First-principles data

reaction Rh(PF3)* → Rh* + PF3* on Al/Rh-terminated RhAl(110) precovered with 4.0 Al(CH3) per nm², 1.01 nm² cell
functional: rev-vdW-DF2
length of the breaking Rh-P bond in the transition state: 2.54 Å
absolute value of the transition-state imaginary frequency, frozen slab: 36 cm-1
q_Bader(ads) at the TS: -2.06 e
zero-point energy contribution to the forward activation barrier: -0.05 eV